Calculations on orthorhombic Al5Rh3Y2 [Cmc21, no. 36] with r²SCAN yield an average Bader volume per Y atom of 14.8 Å^3, an average Bader volume per Rh atom of 31.3 Å^3 and an average Bader volume per Al atom of 10.7 Å^3.